DFT results

LiPdGa2 (space group Fm-3m), +0.8% biaxial strain in the (001) plane by PBE → density of states within about 0.2 eV of the Fermi energy 0.236 states/eV per atom, ⟨v_F⟩ 10.36 10⁵ m/s